Calculated properties

According to transition-state theory on r2SCAN+rVV10, the reaction O-[C4H12NSi]* + AlMe3 → O-AlMe2* + [C4H12NSi]Me (AlMe3 = trimethylaluminium) at a full inhibitor layer of bis(dimethylamino)dimethylsilane (bound by SiMe2(NMe2)2 + H* → SiC4H12N* + C2H7N; 1.8 per nm²), less one molecule per cell, on amorphous Al2O3 surface with an OH density of 7.2 nm⁻² (cell footprint 1.11 nm², gas pressure set to 10 Pa) (remark: not checked against measurements; from a constrained structure, not a true saddle; one patch of a glass that a learned potential made; other bonds change too; the slab has a lower form; with estimated vibrations) has a log₁₀ of the Arrhenius prefactor for the surface reaction starting from the adsorbed state, in s⁻¹, at 250 °C of 13.1 and a log10(k/s⁻¹) from the adsorbed state at 250 °C of 0.1.
According to transition-state theory on r2SCAN+rVV10, the reaction Mo(MeCp)(CO)2(NO) → Mo(MeCp)(CO)(NO)* + CO* (Mo(MeCp)(CO)2(NO) = dicarbonyl(methylcyclopentadienyl)(nitrosyl)molybdenum) on bare TiN(100) (1.16 nm² cell, gas at 10 Pa) (remark: this method missed its lab check on sticking probabilities; with estimated vibrations) has a log₁₀ of the Arrhenius prefactor for the surface reaction starting from the adsorbed state, in s⁻¹, at 250 °C of 13.2 and a log10(k/s⁻¹) from the adsorbed state at 250 °C of 0.8.
According to transition-state theory on r2SCAN+rVV10, the reaction [C6H17N2Si]* + Ru(EtCp)(NC4H4) → EtCp* + [C6H17N2Si]Ru(NC4H4)* (Ru(EtCp)(NC4H4) = (ethylcyclopentadienyl)(pyrrolyl)ruthenium) at a full inhibitor layer of bis(dimethylamino)dimethylsilane (bound by SiMe2(NMe2)2 → SiC6H17N2* + ½ H2; 1.9 per nm²) on clean ruthenium (0001) surface (cell footprint 1.57 nm², gas pressure set to 10 Pa) (remark: not checked against measurements; from a constrained structure, not a true saddle; with estimated vibrations) has a log₁₀ of the Arrhenius prefactor for the surface reaction starting from the adsorbed state, in s⁻¹, at 250 °C of 12.6 and a log10(k/s⁻¹) from the adsorbed state at 250 °C of -27.0.
At the transition-state theory on r2SCAN+rVV10 level, the reaction O-H* + MoCl5 → O-MoCl4* + HCl at a full inhibitor layer of butanethiol (bound by BuSH + OH* → C4H9S* + H2O; 3.3 per nm²), less one molecule per cell, on amorphous HfO2 with 6.7 OH per nm² (1.19 nm² cell, gas at 10 Pa) (remark: not checked against measurements; one patch of a glass that a learned potential made; with estimated vibrations) shows a log₁₀ of the Arrhenius prefactor for the surface reaction starting from the adsorbed state, in s⁻¹, at 400 °C of 13.2 and a log10 of the reactive sticking probability at 400 °C of 0.0.
According to transition-state theory on r2SCAN+rVV10, the reaction MoCl5 → MoCl4* + Cl* at a full inhibitor layer of acetic acid (bound by AcOH + OH* → C2H3O2* + H2O; 3.9 per nm²), less one molecule per cell, on amorphous Ta2O5 with 4.7 OH per nm² (1.27 nm² cell, gas at 10 Pa) (remark: not checked against measurements; one patch of a glass that a learned potential made; the slab has a lower form; with estimated vibrations) has a log₁₀ of the Arrhenius prefactor for the surface reaction starting from the adsorbed state, in s⁻¹, at 400 °C of 13.2 and a log10(k/s⁻¹) from the adsorbed state at 400 °C of 5.7.
According to transition-state theory on r2SCAN+rVV10, the reaction [C2H3O2]* + HfCl4 → Cl* + [C2H3O2]HfCl3 at a full inhibitor layer of acetic acid (bound by AcOH + NH2* → C2H3O2* + NH3; 4.3 per nm²) on amorphous Si3N4 with 4.3 NH2 and 4.3 NH per nm² (1.16 nm² cell, gas at 10 Pa) (remark: not checked against measurements; its edge-sharing tetrahedra may be unusually reactive; one patch of a glass that a learned potential made; the slab has a lower form; with estimated vibrations) has a log₁₀ of the Arrhenius prefactor for the surface reaction starting from the adsorbed state, in s⁻¹, at 250 °C of 13.1 and a log10(k/s⁻¹) from the adsorbed state at 250 °C of -14.5.
At the transition-state theory on r2SCAN+rVV10 level, the reaction [C6H4N3]* + HfCl4 → Cl* + [C6H4N3]HfCl3 at a full inhibitor layer of benzotriazole (bound by benzotriazole + OH* → C6H4N3* + H2O; 2.1 per nm²) on amorphous SiO2 surface with an OH density of 4.1 nm⁻² (cell footprint 1.45 nm², gas pressure set to 10 Pa) (remark: not checked against measurements; an unconfirmed saddle; one patch of a glass that a learned potential made; the slab has a lower form; with estimated vibrations) shows a log₁₀ of the Arrhenius prefactor for the surface reaction starting from the adsorbed state, in s⁻¹, at 250 °C of 13.1 and a log10(k/s⁻¹) from the adsorbed state at 250 °C of -2.3.
According to transition-state theory on r2SCAN+rVV10, the reaction HfCl4 → HfCl3* + Cl* at a full inhibitor layer of butyl(dimethylamino)dimethylsilane (bound by SiMe2(nBu)(NMe2) → SiC8H20N* + ½ H2; 2.0 per nm²), less one molecule per cell, on clean tungsten (110) surface (cell footprint 1.48 nm², gas pressure set to 10 Pa) (remark: not checked against measurements; from a constrained structure, not a true saddle; the rate leaves out the wait in a deeper state, so may be far too fast; the top may be a constrained point on the way into the layer; with estimated vibrations) has a log₁₀ of the Arrhenius prefactor for the surface reaction starting from the adsorbed state, in s⁻¹, at 250 °C of 12.1 and a log10(k/s⁻¹) from the adsorbed state at 250 °C of 11.3.